Simulation summary

[DFT-PBEsol] orthorhombic NaLaZr2O6 (space group Imm2) (remark: doubtful: it includes the strain energy of another functional's geometry): total energy with respect to the I-42m structure = -12.76 meV/atom